Calculated properties

PBEsol+SOC gives the Zr_Mo defect in strontium molybdate (SrMoO4) (C2/c) (1 in 4) a total magnetic moment per cell of 1.999 μB, a largest local spin magnetic moment μ_spin of 0.540 μB and a maximum absolute m_orb over all atomic sites of 0.002 μB.